Calculated properties

Within RPBE on r2SCAN+rVV10 geometries, a ferroelectric o-phase (Pca21) Hf0.5Zr0.5O2 (001) layer between two grounded Ti-terminated TiN (111) contacts (8 cation planes thick, ordered alloy, rock-salt TiN strained to fit the film, abrupt single-domain model, polarization counted from cubic fluorite, polarized from bottom to top, with one added H atom in the top electrode, one per 79 Å², neutral cell) (remark: not checked against measurements; the film became distorted at an interface) is found to have an energy to add one H relative to H2 at 0 K, uncorrected of 2.17 eV.